DFT results

| Formula | Symmetry | Case | Functional | Remark | Result |
|---|---|---|---|---|---|
| rock-salt LaSb | Fm-3m | -2% biaxial strain in the (001) plane | PBE | - | density of states N(E) averaged over approximately EF ± 0.2 eV 0.145 states/eV per atom; E_strained − E_unstrained 13.11 meV per atom; mean biaxial stress (tension positive) -3.134 GPa |
| PtCoNi2Si4 | Pm | - | PBEsol | - | density of states N(E) averaged over approximately EF ± 0.2 eV 0.287 states/eV per atom |
| Ba2HfRuO6 | P4/mmm | +1.6% biaxial strain in the (001) plane, other dimensions held | LAK | not the ground state | density of states N(E) averaged over approximately EF ± 0.2 eV 0.245 states/eV per atom; spin polarization near the Fermi level -76.05 %; highest spin moment of any atom 1.589 μ_B |
| CeRhCd2In3 | P-4m2 | - | revTPSS | - | density of states N(E) averaged over approximately EF ± 0.2 eV 0.911 states/eV per atom; spin polarization near the Fermi level 52.26 %; highest spin moment of any atom 0.751 μ_B |